PBEsol gives the band of the Hf-Cl stretch of Cl bonded to Hf (mixed with the torsion of OH bonded to Si; 2 modes per cell) at the reacting site after the step O-H* + HfCl4 → O-HfCl3* + HCl on a-SiO2 terminated by OH at an areal density of 4.1 nm⁻² (supercell cross-section 1.5 nm²) (remark: not checked against measurements; one small patch, and a learned potential made the glass; the product may have lower forms; less sure, as it couples to atoms that were held) an infrared intensity I_⊥ (per cell, field perpendicular to the surface plane) of 36 km/mol.